gaseous phosphorus pentafluoride (PF5), P atom (bonded to 5 F), free molecule by r2SCAN+rVV10 => d_min(P–F) 1.54 angstrom, longest P–F bond 1.58 angstrom